{"formula": "HfO2/SiO2 on Si(001)", "case": "Si atom (bonded to 1 H at 1.47 Å, 2 O at 1.62 to 1.63 Å and 1 Si at 2.39 Å; bonded to the added H; 0.1 Å into the amorphous SiO2 from the Si/SiO2 interface at the channel's upper face) at interstitial H (charge +1; 1.3 Å into the amorphous SiO2 from the Si/SiO2 interface at the channel's upper face) in a stack", "xc": "HSE06 ΔSCF", "remark": "atoms' shifts narrowly missed their lab check; one small model of the interface; the frozen core made Si's shifts 12% too large in test molecules; includes this model's interface dipole", "Si 2p BE shift (zero at the mean line inside defect-free Si) [eV]": 2.22}
{"formula": "gas-phase dissociative ionization e⁻ + NEtMe → CH3CH2NCH2 + H⁺ + 2 e⁻", "case": "parent molecule: ethylmethylaminyl radical", "xc": "ωB97M-V//ωB97X-D3(BJ)", "remark": "not checked against measurements", "reaction threshold energy from thermochemistry at 0 K [eV]": 14.92}
{"formula": "cyclo[CH2CH2CH2CHCH] adsorbed on Si-terminated ZrSi2(021) (axes c < a < b)", "xc": "rev-vdW-DF2", "remark": "this method missed its lab check on binding energies", "free energy of adsorption with harmonic vibrational contributions at 200 °C and 10 Pa [eV]": 0.05, "free energy of adsorption with harmonic vibrational contributions at 300 °C and 10 Pa [eV]": 0.33, "free energy of adsorption with harmonic vibrational contributions at 400 °C and 10 Pa [eV]": 0.61}
{"formula": "a shorted capacitor of tetragonal (P4mm) PbTiO3 (001) between Pt(001) electrodes", "case": "17 cation planes thick, ending in PbO, fcc Pt strained to fit the film, abrupt single-domain model, with Sr in place of all the outermost cations at its top interface", "xc": "RPBE on r2SCAN+rVV10 geometries", "remark": "not checked against measurements; carriers spilled into the film in r2SCAN+rVV10, so barriers and fields reflect a pinned band edge, not the interface", "ΔΦBn (mean of top and bottom interfaces, up minus down polarization) [eV]": -0.72}
{"formula": "amorphous In-Ga-Zn-O (In:Ga:Zn = 3:2:1)", "case": "O atom (of a hydroxyl; neighbours Zn at 2.10 Å (which has 5 O), In at 2.30 Å (5 O), In at 2.47 Å (6 O), In at 2.58 Å (6 O); H at 0.975 Å; 0.97 Å from the defect) at interstitial H (charge -1; as a hydroxyl; nearest metals Zn at 2.3 Å, Ga at 2.5 Å, In at 2.7 Å, In at 2.7 Å and In at 2.7 Å)", "xc": "LAK ΔSCF on r2SCAN geometries", "remark": "a learned potential made the glass; it may ionize in a larger cell; metals trap two of the electrons, and in HSE06 such forms are almost never as stable as charge +1; includes a lasting rearrangement of the glass; without the cell's charged background, about 0.2 eV higher per unit of positive charge", "O 1s core-level binding energy shift relative to the O average in the defect-free film [eV]": 0.54}
{"formula": "H interstitial near the interface between HfO₂/SiO₂ and Si₀.₇₅Ge₀.₂₅(001) strained to Si", "case": "in Si₀.₇₅Ge₀.₂₅, 6.6 Å from the lower Si₀.₇₅Ge₀.₂₅(001)/SiO₂ interface (no. 4), bonded to 2 Si for q = +1 and 1 Si for q = -1", "xc": "HSE06", "remark": "one site in one model; this method missed its lab check; includes rebonding", "mass-weighted structural difference between the equilibrium geometries in charge states +1 and -1 [amu^½ Å]": 6.1}
{"formula": "tantalum nitride TaN", "sg": "No. 187", "case": "random distribution of Al on the Ta sublattice, c = 11.8/100 per lattice site, or 24% relative to Ta sites only, static ions, directional average", "xc": "LDA + Kubo-Greenwood on PBEsol geometries", "remark": "not checked against measurements; unreliable and perhaps mostly an artifact, as the method gives even the perfect crystal a sizable resistivity; the host has few or slow carriers, so it may be off severalfold", "residual resistivity ρ0 [μΩ cm]": 394, "ratio of residual resistivity ρ0 to defect content [μΩ cm per % of sites]": 33}
{"formula": "hydroxylated rutile SnO2(110), with 4.7 terminal OH and 4.7 bridging OH per nm²", "case": "band of the O-H stretch of hydrogen-bonded OH bonded to two Sn (6 modes per cell), lateral cell size 1.3 nm²", "xc": "rev-vdW-DF2", "remark": "such values missed their lab check in r2SCAN+rVV10", "intensity-weighted mean harmonic frequency [cm-1]": 2725}
{"formula": "bare Mo(110)", "case": "HfCl4 adsorbed on a full inhibitor layer of acetic acid (bound by AcOH → C2H3O* + O* + ½ H2; 3.9 per nm²), 1.54 nm² cell", "xc": "r2SCAN+rVV10", "shortest Cl–Mo distance between the molecule and the surface (Cl in the molecule, Mo in the surface) [Å]": 2.50, "closest approach of the molecule's Hf to any inhibitor O atom [Å]": 2.15, "h(Hf) of the precursor above the uppermost heavy atom of the unperturbed layer [Å]": -0.1, "net QTAIM (Bader) charge of the adsorbed species [e]": -0.05}
{"formula": "the gas-phase reaction Zr(nPr)Cl3 → ZrHCl3 + propene", "xc": "CCSD(T)//PBE0-D3(BJ)", "remark": "not checked against measurements", "ΔrH(298 K) [kJ mol⁻¹]": 129.7}
{"formula": "an isolated pair of neutral Li and Ca atoms", "case": "lowest electronic state found, relative to the separate atoms", "xc": "scalar-relativistic r2SCAN", "remark": "not checked against measurements", "interatomic potential at 0.07 Å [eV]": 7770.7, "interatomic potential at 0.1 Å [eV]": 4623.2, "interatomic potential at 0.125 Å [eV]": 3267.9, "interatomic potential at 0.15 Å [eV]": 2433.9, "interatomic potential at 0.2 Å [eV]": 1493.3, "interatomic potential at 0.25 Å [eV]": 984.2}
{"formula": "β-Ga2O3", "sg": "C2/m", "case": "Fe on Ga's site, on the Ga site with 6 O neighbours at a mean 2.00 Å, net spin 4 μB at charge +1 and 5 μB at charge 0", "xc": "r²SCAN", "remark": "the spin is unsure; this method missed its lab check", "(+/0) charge transition level above the VBM [eV]": 0.49, "(+/0) charge transition level below the CBM [eV]": 2.53}
{"formula": "amorphous In-Ga-Zn-O (In:Ga:Zn = 2:1:1)", "case": "O atom (bonded to 1 In, 1 Ga and 1 Zn at 1.83 to 2.07 Å), defect-free, melt-quenched sample 6", "xc": "HSE06 on r2SCAN geometries", "remark": "such values missed their lab check; a learned potential made the glass", "¹⁷O C_Q [MHz]": 4.29}
{"formula": "4H-SiC", "case": "sulfur-for-carbon substitution, 4H polytype, charge 0, on the C site with 4 Si at 1.88 to 1.90 Å, atom: S with 4 Si at 2.16 to 2.49 Å, part of the defect", "xc": "HSE06 ΔSCF on r2SCAN geometries", "remark": "such values missed their lab check, which had only other elements", "S 2p XPS chemical shift vs. S on the C site (q = +2) [eV]": -1.45}
{"formula": "dissociative electron attachment to gas-phase CrO₂H₂ yielding CrO₂H⁻ + H", "xc": "ωB97M-V//ωB97X-D3(BJ)", "remark": "not checked against measurements; unsure, as CCSD(T) disagrees; the double hybrid and the other functionals disagree", "reaction threshold energy from thermochemistry at 0 K [eV]": -1.09}
{"formula": "O-vacancy defect in a-In-Ga-Zn-O of metal composition In:Ga:Zn = 2:1:2 (atomic)", "case": "sample #4, 161 atoms", "xc": "HISS + transition-state theory with r2SCAN prefactors", "remark": "a learned potential made the glass; not checked against measurements; corrected for the glass's own relaxation", "log10(D [cm²/s]) (q = +2, T = 100 °C)": -23.5, "log10(D [cm²/s]) (q = +2, T = 200 °C)": -19.0, "log10(D [cm²/s]) (q = +2, T = 300 °C)": -15.9, "log10(D [cm²/s]) (q = +2, T = 400 °C)": -13.8}